r²SCAN gives yttrium tantalum ruthenium germanide (YTaRu4Ge2) [P4/mmm, no. 123] a shear modulus μ of 99 GPa and a modulus of elasticity of 257 GPa.